Calculated properties

According to DFT-r2SCAN, dissolved Rh in NiAl [Pm-3m] (rich limits set by the pure elements or spontaneous vacancies, ignoring other compounds) (remark: this method missed its lab check) has a Ni-rich equilibrium activation enthalpy of diffusion via V_Ni, with its most stable site as the zero of energy of 4.21 eV and an activation energy for Ni-vacancy-mediated diffusion at equilibrium under Al-rich conditions, referenced to the most stable site of 3.15 eV.
At the optB86b-vdW on r2SCAN geometries level, dissolved Ti in NiSi [Pnma] (rich limits set by the pure elements or spontaneous vacancies, ignoring other compounds) (remark: the same calculation in r2SCAN missed its lab check; this route is in doubt) shows a Ni-rich equilibrium activation enthalpy of diffusion via V_Ni, with its most stable site as the zero of energy of 5.48 eV and an activation energy for Ni-vacancy-mediated diffusion at equilibrium under Si-rich conditions, referenced to the most stable site of 2.83 eV.